{"formula": "CdGeBr6", "sg": "R3, no. 146", "xc": "PBE+D3", "calculated smallest direct gap [eV]": 1.510}
{"formula": "Al4P3As(010) surface", "sg": "Cm, no. 8", "case": "thickness t = 5.9 Å", "xc": "HSE06@PBE", "calculated bandgap energy [eV]": 1.1}
{"formula": "Mg-Ag-Cd compound MgAg2Cd", "sg": "Fm-3m, no. 225", "case": "neutral Mg_Cd, supercell size: 32 atoms", "xc": "r2SCAN+rVV10", "density of states N(E) averaged over approximately E_F ± 0.4 eV [states/eV per atom]": 0.268}
{"formula": "TeSO6", "sg": "R-3, no. 148", "case": "Nb_Te, 1-in-4 replacement", "xc": "PBEsol", "net μ_spin per cell [Bohr magnetons]": 0.994, "max. atomic spin moment m_s [Bohr magnetons]": 0.042}
{"formula": "zinc tin bromide ZnSnBr6", "case": "Al_Sn in a sheet, 1-in-4 replacement", "xc": "PBE", "net μ_spin per cell [Bohr magnetons]": 1, "max. atomic spin moment m_s [Bohr magnetons]": 0.081}
{"formula": "In-Ga-Bi compound InGa2Bi3", "sg": "I-4m2, no. 119", "case": "(100) face, thickness t = 4.6 Å", "xc": "PBE", "surface formation energy [J/m²]": 0.2}
{"formula": "ZrSiS", "sg": "P4/nmm, no. 129", "case": "neutral Va_Si, (001) biaxial strain ε = -2.4%, 24-atom cell, relative to the pure elements", "xc": "PET-MAD-S 1.6 (machine-learned potential)", "E_f [eV]": 1.7}
{"formula": "Sn2HfS5Se", "sg": "Cm, no. 8", "case": "nanosheet, 1 monolayer", "xc": "PET-OMat-S+D3(BJ) (machine-learned potential)", "E_form [eV per atom]": -0.8}
{"formula": "GaAlAs2", "sg": "Pmc21", "xc": "HSE06@PBE", "calculated widest gap in the density of states around E_F [eV]": 1.507, "calculated energy of the lowest unoccupied state relative to the highest occupied state [eV]": 1.507}
{"formula": "hafnium zirconium nitride Hf3ZrN4", "sg": "Pm-3m, no. 221", "xc": "r2SCAN", "E_form [eV per atom]": -2.0}
{"formula": "AlBSb2", "sg": "R3m", "case": "zinc substituting for boron, 1 in 7", "xc": "MACE-MPA-0 (machine-learned potential)", "substitution energy E_sub [eV]": -1.5}
{"formula": "Ru-Ni-Ag-Al compound RuNi2AgAl4", "sg": "R-3m, no. 166", "case": "neutral Ru_Ni, supercell size: 32 atoms", "xc": "rSCAN", "density of states N(E) averaged over approximately E_F ± 0.4 eV [states/eV per atom]": 0.322}